Calculated properties

Ge₂V₂Te₅ (P3̄m1, No. 164) (applied [11̄00]–[112̄0] shear of +3%) was studied in rVV10, where its net magnetization equals 0.5 μ_B/atom.
inverse Heusler Ti₂CoSi (biaxial ε∥ = -1%, (001) plane) was studied in LDA, where its net magnetization equals 0.7 μ_B/atom.
InFe₃O₆ (R3, No. 146) (under biaxial strain of +3% in the (0001) plane, other dimensions fixed) was studied in LDA, where its net magnetization equals 0.5 μ_B/atom.
Within LDA, FeCoPd (P3m1, No. 156) is found to have a net magnetization of 1.5 μ_B/atom.
Within PBEsol, Fe₄CoNi (Pm, No. 6) is found to have a net magnetization of 2.0 μ_B/atom.
Ba₂FeTaO₆ (P4/mmm, No. 123) (-4.5% strain along [110], no Poisson relaxation) was studied in PBEsol (remark: not the ground state), where its net magnetization equals 0.4 μ_B/atom.
Within PBEsol, Ni2AuAg (C2/m) (spins alternating (100) planes) is found to have a net magnetization of 0.0 μ_B/atom.
Within revTPSS, HFeO₂ (P1̄, No. 2) (at 4 GPa) is found to have a net magnetization of 0.0 μ_B/atom.
Cu₂Sc₃GaO₈ (R3̄m, No. 166) (biaxial ε∥ = +1.5%, (112̄0) plane) was studied in PBE, where its net magnetization equals 0.1 μ_B/atom.
Within HSE06@PBE, α-MoCl₃ is found to have a net magnetization of 0.0 μ_B/atom.
RbVCl₃ (P6₃/mmc, No. 194) (biaxial ε∥ = +2.25%, (0001) plane) was studied in r2SCAN, where its net magnetization equals 0.6 μ_B/atom.
CoCl₂ (P3̄m1, No. 164) (keeping the CoBr₂ lattice) was studied in HSE06, where its net magnetization equals 1.0 μ_B/atom.
MgHg₂CoO₄ (Cm, No. 8) was studied in optB88-vdW, where its net magnetization equals 0.0 μ_B/atom.
Within PBE, Ta5Ni4P4 (I4/m) is found to have a net magnetization of 0.0 μ_B/atom.
As measured, MnBi (low-temperature phase (LTP), P63/mmc) has a saturation moment per atom of 1.9 μB (low temperature, approximate, magnetometer). Within PBEsol, MnBi (P63/mmc) (spins ferromagnetic) is found to have a net magnetization of 1.7 μ_B/atom.
Na2Mn5O10 (P-1) was studied in r2SCAN, where its net magnetization equals 1.0 μ_B/atom.
A 2D form of Ge₂MoCrTe₆ was studied in PBE, where its net magnetization equals 0.6 μ_B/atom.
1T-CrS₂ was studied in LDA, where its net magnetization equals 0.7 μ_B/atom.
GdCuSn (P6₃mc, No. 186) (+2% uniaxial strain parallel to [11̄00]) was studied in PBE, where its net magnetization equals 2.3 μ_B/atom.
Within PBE, La₂BiFeO₆ (P6̄m2, No. 187) is found to have a net magnetization of 0.4 μ_B/atom.
CrN (I4/mmm, No. 139) (applied [110]–[001] shear of +0.75%) was studied in LDA, where its net magnetization equals 0.0 μ_B/atom.
Within PBEsol, Li₂Mn₂CoO₈ (C2/m, No. 12) (biaxial ε∥ = -2%, (001) plane) (remark: doubtful) is found to have a net magnetization of 0.2 μ_B/atom.
Ca₆Mn₅O₁₅ (R32, No. 155) was studied in PBE+U, where its net magnetization equals 0.0 μ_B/atom.
Within HSE06, KLaCrO₃ (C2, No. 5) (biaxial ε∥ = +2.4%, (001) plane) is found to have a net magnetization of 0.0 μ_B/atom.